With HISS, we obtain for interstitial O near the interface of SiO2 on Si(001) under 1.5% biaxial compression (0.1 Å into the Si from interface 1, bonded to 2 Si at charge 0, bonded to 2 Si at charge -2) (remark: one site in one model; shallow levels aren't counted) a stable charge state throughout the Si band gap of 0.00 e.